Crystal	Space group	Case	Functional	Remark	Result
KLaAg₂I₆	R3	-	r²SCAN	without LO-TO splitting	top zone-centre optical mode 133 1/cm
TiCo₂Al₂	I4/mmm	P = 6 GPa	r2SCAN-L	-	electronic density of states near the Fermi level (within about 0.2 eV) 0.763 states/eV per atom; electron spin polarization in an energy window around EF -21.62 %; largest local magnetic moment (spin contribution) 1.358 Bohr magnetons
YAu₃P	I4mm	-	GGA-PBEsol	-	product of resistivity and electron mean free path in the ab plane 20.87 10⁻¹⁶ Ω m²; c-axis resistivity–mean free path product 15.71 10⁻¹⁶ Ω m²; isotropic Poisson ratio (VRH) 0.425; longitudinal wave velocity of the polycrystalline aggregate 3.539 km s⁻¹; polycrystalline transverse sound velocity 1.278 km s⁻¹; Debye temperature derived from elastic moduli 162.0 K
Ta₂N	P6₃/mmc	-	HSE	-	frequency of the lowest Γ-point optical mode (negative values denote imaginary frequencies) 33.87 1/cm